Computed values

1. In4TeSeS2, two-dimensional crystal, -1% in-plane uniaxial strain perpendicular to the shortest lattice vector: DFT (PBEsol) electron effective mass 0.21 m_0
2. TlSe-type InGaSe2, -1.5% (110) biaxial strain: DFT (r2SCAN) V/N 25.6 Å³ per atom
3. CdInGaO4 in Imma: DFT (PBE) unit-cell parameter a 6.282 Å, b lattice parameter 6.499 Å, cell parameter along the c axis 9.051 Å, volumetric mass density 6.488 g/cm³, average nearest-neighbor distance 2.088 Å
4. B5P3As2 in Imm2: PBE0@PBE computed minimum vertical band gap 2.669 eV
5. SiC7 in P-43m: PET-OMAD-S (machine-learned potential) V/N 6.8 Å³ per atom
6. rock-salt HfC: PET-MAD-S 1.6 (machine-learned potential) V/N 12.5 Å³ per atom
7. WSSe, two-dimensional crystal, -1.5% in-plane biaxial strain: DFT (PBEsol) average nearest-neighbor distance 2.434 Å, thickness d from the bottommost to the topmost atom 3.280 Å, shortest S–X distance (X in the first shell) 2.395 Å, longest S bond length in the first coordination shell 2.395 Å
8. BaPI in Cc, -1.2% (100) biaxial strain: SevenNet-l3i5 (machine-learned potential) V/N 37.1 Å³ per atom